Computed values

1. W self-adatom on W(110) with 25 at.% Ag in the outermost layer: RPBE (remark: not checked against measurements; the added element's arrangement is assumed) energy barrier for the exchange mechanism with a surface atom 1.604 eV